GGA-PBEsol gives Cu3AsSe4 in I-42m (remark: without LO-TO splitting) a highest optical phonon frequency at Γ of 224 cm-1.
r2SCAN+rVV10 gives SnGeSeTe in P2$_{1}$/m (+1% uniaxial strain along [010]) a calculated bandgap energy of 0.6 eV.